First-principles data

Compound & Symmetry & Case & Theory & Distance from the Bi atom to its nearest neighbour, As (charge +2) [Å] & Displacement of the Bi atom from the lattice site (charge +2) [Å] & Distance from the Bi atom to its nearest neighbour, As (charge +1) [Å] & Displacement of the Bi atom from the lattice site (charge +1) [Å] & Distance from the Bi atom to its nearest neighbour, As (charge 0) [Å] & Displacement of the Bi atom from the lattice site (charge 0) [Å] \\
\hline
Ga7AlAs8 & F-43m & Bi on Al's site, an ordered alloy & HSE06 hybrid DFT & 2.66 & 0.05 & 2.71 & 0.01 & 2.74 & 0.23 \\